Task: estimate the DFT (r2SCAN) result for Rb₂AgIrCl₆ (space group No. 87) (remark: doubtful).
Answer: average high-frequency dielectric constant 4.119 and isotropically averaged refractive index n(λ → ∞) 2.029

Task: estimate the DFT-PBEsol result for Rb₂LaBiS₄ (space group No. 10).
Answer: average high-frequency dielectric constant 5.998 and isotropically averaged refractive index n(λ → ∞) 2.449

Task: estimate the r²SCAN+D3(BJ) result for CsMgSbBr₆ (space group No. 149) (at 1.5 GPa).
Answer: average high-frequency dielectric constant 3.610, isotropically averaged refractive index n(λ → ∞) 1.900 and double refraction (ne − no) -0.129

Q: What does DFT-PBEsol give for Ag5ScF8 (space group C2/m) (remark: doubtful)?
A: The average high-frequency dielectric constant is 3.565 and the isotropically averaged refractive index n(λ → ∞) is 1.888.

Q: What does DFT (LDA) give for TeSe₂ (space group No. 92) (remark: doubtful)?
A: The average high-frequency dielectric constant is 18.89 and the isotropically averaged refractive index n(λ → ∞) is 4.347.

Q: What does DFT-PBEsol give for tetragonal MgF₂?
A: The average high-frequency dielectric constant is 2.040, the isotropically averaged refractive index n(λ → ∞) is 1.428 and the double refraction (ne − no) is 0.013.
As measured, MgF2 (P42/mnm) has an electronic permittivity of 1.9 (rutile), a refractive index of 1.378 (293 K) and a size of the birefringence of 0.012 (single crystal, at 589.3 nm).

Task: estimate the DFT-PBEsol result for K₂Au₂ICl₃ (space group No. 8).
Answer: average high-frequency dielectric constant 2.837 and isotropically averaged refractive index n(λ → ∞) 1.684

Q: What does DFT-PBEsol give for Ga₂Al₅InN₈ (space group No. 6)?
A: The average high-frequency dielectric constant is 5.218 and the isotropically averaged refractive index n(λ → ∞) is 2.284.

Task: estimate the DFT-PBEsol result for K₂GaCl₅ (space group No. 107).
Answer: average high-frequency dielectric constant 2.683, isotropically averaged refractive index n(λ → ∞) 1.638 and double refraction (ne − no) -0.066

Q: What does DFT (r2SCAN) give for ordered CdSe₀.₅Te₀.₅ (space group No. 122) (remark: doubtful)?
A: The average high-frequency dielectric constant is 7.118 and the isotropically averaged refractive index n(λ → ∞) is 2.668.

Task: estimate the DFT-PBEsol result for LaYMo₂N₆ (space group No. 6) (remark: doubtful).
Answer: average high-frequency dielectric constant 8.116 and isotropically averaged refractive index n(λ → ∞) 2.849

Q: What does HLE16 give for Y₃Se₂SF₃ (space group No. 155)?
A: The average high-frequency dielectric constant is 5.776 and the isotropically averaged refractive index n(λ → ∞) is 2.403.